Calculations on the (Vac_Si–H_i) defect complex in zinc-blende Si0.5Ge0.5 in F-43m, cubic (an ordered alloy, charge -1, spin 1, about C3v symmetry, nucleus: Ge with 3 Si at 2.40 to 2.43 Å and 1 H at 2.74 Å, with the most spin, mean of 3 alike) with PBEsol on HSE06 geometries (remark: the isotropic part lacks core polarization) yield an isotropic hyperfine coupling A_iso of the ⁷³Ge nucleus of -79.6 MHz and an anisotropic ⁷³Ge hyperfine coupling constant b (A∥ = a + 2b) of -4.87 MHz.